| Compound | Symmetry | System | Functional | Remark | Result |
|---|---|---|---|---|---|
| luzonite Ga3AlAs4 | P-43m | Mo on Al's site, an ordered alloy | r²SCAN with HSE06 band edges | - | zero-phonon line for hole capture in charge state 0 0.95 eV; Franck–Condon relaxation energy on hole trapping by the 0 charge state 0.06 eV; free-to-bound emission linewidth at 300 K (hole capture in charge state 0) 0.13 eV |
| alpha-GaN | - | v_{N}–Ge_{Ga} complex, charge +1, spin 1/2, about C3v symmetry, nucleus: N with 4 Ga at 1.94 to 1.96 Å, 4.56 Å from the atom with the most spin, mean of 6 alike | r²SCAN on HSE06 geometries | in a test radical the isotropic part was over 25% off the all-electron value | isotropic part of the nitrogen-14 hyperfine tensor 1.26 MHz; dipolar hyperfine coupling T of ¹⁴N (A∥ = A_iso + 2T) 0.23 MHz |